DFT results

## Ba$_5$RhAu$_2$ (Pbam)
r2SCAN meta-GGA results
V$_{zz}$(Rh): -6.38 ×10²¹ V/m²
η of the EFG at Rh: 0.01

## Rb3Y2US6 (C2/m)
r²SCAN+rVV10 results
convex hull distance ΔE$_{hull}$: 4 meV atom⁻¹
cohesive energy: 5.00 eV/atom
calculated density: 4.33 g/cm^3
formation energy with SOC: -2.025 eV/atom

## BaIn$_4$Ga$_2$ (Cmmm)
r2SCAN meta-GGA results
hyperbolic spectral bandwidth Δ(ħω): 0.00 eV
mean imaginary part of the interband dielectric function from 800 to 2500 nm: 60

## LaSnGe (Cmcm), 119Sn Mössbauer resonance
r2SCAN meta-GGA results
Sn isomer shift δ (vs. CaSnO$_3$ or SnO$_2$): 2.20 mm/s
quadrupolar splitting for Sn: 1.96 mm/s
V$_{zz}$(Sn): -23.3 ×10²¹ V/m²
η of the EFG at Sn: 0.32